Calculated properties

compound	symmetry	system	theory	remark	result
Al3Ti	I4/mmm, tetragonal	B interstitial defect (B_i), most stable configuration, B chemical potential from B2H6 (reactant) and H2 (product)	r2SCAN+rVV10 on rescaled r2SCAN geometries	not checked against measurements	dissolution energy neglecting zero-point vibrations 0.96 eV; ZPE-corrected solution energy (ZPE from r2SCAN) 0.61 eV
extra Al atom in PSG with P:Si = 1:8	-	defect charge +2, E_F at mid-gap, mean over cells (lowest-energy site in each)	r2SCAN+rVV10 on r2SCAN geometries	not checked against measurements; the glass is a bond-switching model; charge or spin leaves the guest in some cells	E_sol vs. bulk Al 0.73 eV; solution energy relative to an isolated Al atom -3.00 eV
W2C	P-31m, trigonal	Ni replacing C (Ni_C), lowest-energy inequivalent site, rich limits bounded by the elemental phases or spontaneous vacancy formation, competing compounds not considered	RPBE on r2SCAN geometries	not checked against measurements	Ni impurity formation energy in the W-rich limit, referenced to bulk Ni 3.41 eV; Ni impurity formation energy in the C-rich limit, referenced to bulk Ni 3.51 eV
ZrN	Fm-3m, cubic	Na interstitial defect (Na_i)	PBEsol on r2SCAN geometries	not checked against measurements	impurity formation energy of Na with μ_Na = E_bulk(Na) 8.87 eV